## m-hafnia, C_O-Sn_Hf complex, O site type: 4 × Hf at mean 2.20 Å, spin polarization 2 μB at q = 0 and 1 μB at q = -1, metastable minimum used for q = 0
HSE06 results
remark: one charge is never the lowest (negative U); such values missed their lab check
free-to-bound emission linewidth at 0 K (electron capture in charge state 0): 0.50 eV